Calculated properties

| compound | case | theory | remark | ΔM_spin of the FM slab upon adsorption [μB per molecule] |
|---|---|---|---|---|
| bare Ni(111) surface | ordered monolayer of the phosphonic acid C6H7O3P (R-PO(OH)2 → RPO3* + H2, R = phenyl), molecular coverage 3.85 nm⁻², 2 per periodic cell | optB88-vdW on rev-vdW-DF2 geometries | not checked against measurements; uncertain by about 0.2 μB | 0.5 |
| bare Co(0001) surface | ordered monolayer of the thiol C12H10S (R-SH → RS* + ½ H2, R = biphenyl-4-yl), molecular coverage 3.17 nm⁻², 1 per periodic cell | BEEF-vdW on rev-vdW-DF2 geometries | not checked against measurements; uncertain by about 0.2 μB | -0.6 |